short-circuited Mo(110)/ZrO$_{2}$(001)/Mo(110) capacitor with a polar Pca2_1 film, 8 cation planes thick, bcc Mo strained to fit the film, abrupt single-domain model, polarization counted from cubic fluorite, with 1/2 O added for each outermost cation at its top interface, polarized away from the top interface
functional: r2SCAN+rVV10
remark: not checked against measurements
through-thickness electric field in the film (positive along P, negative against it): 1.1 MV/cm